DFT results

[r2SCAN+rVV10] tetragonal ordered AuIn0.5Al0.5Te2 [I-4]: ratio of bulk modulus to shear modulus = 3.15, speed of longitudinal sound waves = 3.35 km/s, sound velocity vT (shear mode) = 1.58 km/s, average sound velocity = 1.78 km/s, Debye temperature θD = 169 K, minimum lattice thermal conductivity κ_min = 0.37 W/m·K
[r²SCAN] orthorhombic In2AuSr [Cmcm] (remark: metallic, and in good metals electrons carry most of the heat): ratio of bulk modulus to shear modulus = 1.88, speed of longitudinal sound waves = 3.27 km/s, sound velocity vT (shear mode) = 1.83 km/s, average sound velocity = 2.03 km/s, Debye temperature θD = 206 K, minimum lattice thermal conductivity κ_min = 0.44 W/m·K